At the r2SCAN+U+rVV10 level, Cr2XeF10 (space group P-1, no. 2) (remark: the magnetic order is undecided) shows a magnetic moment of 0.15 μ_B/atom.

At the r2SCAN level, CrCoSi (space group Pnma, no. 62) shows a magnetic moment of 0.00 μ_B/atom.

According to r2SCAN+rVV10, Na2LaBiTe4 (space group C2) has a magnetic moment of 0.00 μ_B/atom.

According to r2SCAN, Li2CuBN2 (space group P4_2/mnm, no. 136) has a magnetic moment of 0.00 μ_B/atom.

According to r2SCAN, Tl3ScF6 (space group P-1, no. 2) has a magnetic moment of 0.00 μ_B/atom.

According to r2SCAN+U, NiHfF6 (space group R-3, no. 148) has a magnetic moment of 0.00 μ_B/atom.

At the HSE06 level, Eu2AlSiO6 (space group P4/mmm, no. 123) shows a magnetic moment of 1.30 μ_B/atom.

According to PBE, LaSb(BO3)2 (space group P-1) has a magnetic moment of 0.00 μ_B/atom.

According to r2SCAN+U, CuTiCl2F4 (space group I-4m2, no. 119) (remark: the magnetic order is undecided) has a magnetic moment of 0.13 μ_B/atom.

At the r2SCAN+rVV10 level, Pb6C24ClF11 (space group P1, no. 1) shows a magnetic moment of 0.00 μ_B/atom.

According to r2SCAN, PrFeRu3Si4 (space group I4/mmm, no. 139) (remark: 4f moments left out; the magnetic order is undecided) has a magnetic moment of 0.00 μ_B/atom.

According to r2SCAN, ZnIn2SnN4 (space group Pm, no. 6) has a magnetic moment of 0.00 μ_B/atom.